Simulation summary

We ran r²SCAN+rVV10 on t-phase HfO2 (P42/nmc) with 6.25% Sc (cation-site basis) and 1.56% compensating O vacancies (O-site basis) (in-plane lattice fixed to the polar phase's (001) plane at 0% biaxial strain, most stable orientation of this phase, one Hf30Sc2O63 special quasirandom structure) (remark: the tetragonal cell is distorted, and is tetragonal only on average) and found that its mean Z* of Sc is 3.86 e, its mean Z* of Hf is 5.19 e and its mean Z* of O is -2.59 e.
When the reaction [C4H9S]* + Hf(NMe2)4 → NMe2* + [C4H9S]Hf(NMe2)3 (Hf(NMe2)4 = tetrakis(dimethylamido)hafnium) at a full inhibitor layer of butanethiol (bound by BuSH + OH* → C4H9S* + H2O; 3.0 per nm²) on hydroxylated monoclinic ZrO2(-111), with 4.5 bridging OH per nm² (1.33 nm² cell) is calculated with optB88-vdW//r²SCAN+rVV10 (remark: not checked against measurements; in the adsorbed product the ligand only bridges to the surface), the energy of the adsorbed products relative to the separated reactants is -0.73 eV.
We ran ωB97X-D3(BJ) on gaseous Ti(O)H2⁺ (doublet, rearranged, cation of: dihydridooxotitanium) and found that its Ti Hirshfeld charge is 1.12 e, its O Hirshfeld charge is -0.28 e, its lowest net atomic charge on H from Hirshfeld population analysis is -0.10 e, its most positive hydrogen Hirshfeld atomic charge is 0.26 e, its unpaired spin population on titanium from Hirshfeld analysis is 1.02 and its unpaired spin population on oxygen from Hirshfeld analysis is -0.02.
When Ga9Rh2 in P2_1/c, no. 14 (geometry optimized at the r²SCAN level, axis convention b < a < c) is calculated with r²SCAN + Boltzmann transport with a constant mean free path (remark: this method missed its lab check), the orientation-averaged normal Hall coefficient at 295 K (low field, negative for n-type conduction) is 1.52 ×10⁻¹⁰ m³/C.
When C on Si's site in beta-Si3N4 in P63/m (in its lowest form at each charge) is calculated with HSE06 (remark: not checked against measurements), the relaxation volume of the defect with charge 0 is -11.4 Å³, the slope of the defect formation energy versus biaxial strain in the (001) plane (tensile positive) for charge state 0 is 283 meV/%, the strain derivative of the defect formation energy for uniaxial stress along [100] (tensile strain positive), charge state 0, minimum over defect orientations is 65 meV/% and the strain derivative of the defect formation energy for uniaxial stress along [100] (tensile strain positive), charge state 0, maximum over defect orientations is 95 meV/%.
When a Ga atom (with a share of the trapped electrons; neighbours O at 1.85, 1.93 and 1.97 Å; nearest metal Zn at 2.42 Å; 1.53 Å from the defect) at an O vacancy (charge 0; the missing O was bonded to 1 Ga and 3 Zn; nearest metals Ga at 1.5 Å, Zn at 1.5 Å, Zn at 2.6 Å, Zn at 2.7 Å and Ga at 3.6 Å) in amorphous InGaZnO4 is calculated with HSE06 on r²SCAN geometries (remark: such values missed their lab check; a learned potential made the glass), the gallium-71 quadrupolar coupling C_Q is -31.5 MHz and the quadrupole asymmetry parameter η is 0.52.
We ran PBEsol ΔSCF on r²SCAN+rVV10 geometries on an N atom (in a molecule with no bond to the surface; bonded to H, C and N; donating an H bond to O) of intact adsorbed 1,2,4-triazole on amorphous SiO2 with a surface OH density of 4.1 nm⁻² (adsorption density 0.69 nm⁻²) (remark: its lab check passed, but had no case like this; one small patch, and a learned potential made the glass; the surface is metastable, as it has a lower form) and found that its nitrogen 1s ionisation energy referred to the adsorbate-free surface's vacuum level after calibration against a single measured line is 407.38 eV.
We ran r²SCAN+rVV10//rev-vdW-DF2 on the reaction Ni(dmap)* → Ni* + dmap* on Si-terminated NiSi2(111) (dmap: 1-dimethylamino-2-propoxide) (remark: the same calculation in rev-vdW-DF2 missed its lab check; no saddle was found on the path) and found that its ΔE_max of the proposed path vs. adsorbed reactant is 0.64 eV.
When C on Si's site next to a vacancy of Si in diamond cubic Si in Fd-3m (net spin 0 μB at charge 0 and 1 μB at charge -1) is calculated with HISS + one-dimensional multiphonon theory with HSE06 coupling (remark: the spin is unsure; may be a broken-symmetry spin state; from an extrapolated curve; such values missed their lab check badly, and real capture can be far faster), the electron-capture cross section of the 0 charge state at 300 K, direct multiphonon process is 1e-17 cm².
We ran r²SCAN-D4//ωB97X-D3(BJ) on the gas-phase oxidative addition PtCl2(CO)2 + HI → PtHCl2I(CO)2 (remark: the same calculation in ωB97M-V missed its lab check on transition metals' reaction enthalpies) and found that its ΔrH(298 K) is 80.1 kJ mol⁻¹.
We ran HSE06 on r²SCAN+rVV10 geometries on a free-standing (111) film of 3 cation layers cut from monoclinic (P21/c) HfO2 (bare) (remark: not checked against measurements; the k-mesh can miss a band edge) and found that its ionisation energy I (mean of top and bottom faces) is 7.81 eV, its electron affinity referenced to the mean vacuum level of the two surfaces is 2.18 eV and its calculated band-gap energy (counting any surface states) is 5.64 eV.
When a surface O atom (bonded to H and 2 Al; donating an H bond to O; 2.5 Å below the adsorbate-free surface's top heavy atom) beside intact adsorbed AlHMe2 on amorphous Al2O3 with a surface OH density of 7.2 nm⁻² (adsorption density 0.90 nm⁻²) is calculated with r²SCAN+rVV10 (remark: one small patch, and a learned potential made the glass; the surface is metastable, as it has a lower form; a bond of the surface opens), the interatomic distance between bonded O and H atoms is 1.01 angstrom, the shortest O–Al bond length is 1.79 angstrom, the maximum bond distance r_max(O–Al) is 1.80 angstrom and the H···O distance as donor D in D–H···O is 1.64 angstrom.
When Rh7La2 in R-3m, no. 166 (at the r2SCAN equilibrium geometry) is calculated with PBEsol, the Fermi velocity averaged over the Fermi surface is 2.85 ×10⁵ m/s.
When the reaction IrH(PF3)4* → IrH(PF3)3* + PF3* on Al/Ir-terminated IrAl(110) is calculated with harmonic transition-state theory on RPBE//rev-vdW-DF2 (remark: a lower path, on which other bonds change too, may exist; the reactant is unbound in this method, so this means little), the log10(kf/s⁻¹) at 200 °C is -6.4, the log10(kf/s⁻¹) at 300 °C is -3.3 and the log10(kf/s⁻¹) at 400 °C is -1.0.
When the gas-phase ion-pair formation e⁻ + TaCl2(OMe) → TaCl(OMe)⁺ + Cl⁻ + e⁻ is calculated with CCSD(T)//ωB97X-D3(BJ) (remark: not checked against measurements), the thermochemical threshold at 0 K is 8.44 eV.
We ran harmonic transition-state theory on r²SCAN+rVV10//rev-vdW-DF2 on the reaction Al(CH3CH(CH2)CH3)3Cl* + ScCp2* → Sc(CH3CH(CH2)CH3)Cp2* + Al(CH3CH(CH2)CH3)2Cl* on Al/Sc-terminated Al3Sc(111) (remark: the same calculation in rev-vdW-DF2 missed its lab check on barriers) and found that its log10 of the forward rate constant in s⁻¹ at 200 °C, per site at unit coverages is -4.1, its log10 of the forward rate constant in s⁻¹ at 300 °C, per site at unit coverages is -1.3 and its log10 of the forward rate constant in s⁻¹ at 400 °C, per site at unit coverages is 0.6.